Compound, Space group, System, Theory, Calculated bandgap energy [eV]
LaAuO, P4/nmm, "(101) surface, 7.0 Å film", HSE06, 1.11
HNiOCl, R3m, "(010) surface, 6.5 Å film", HISS, 5.16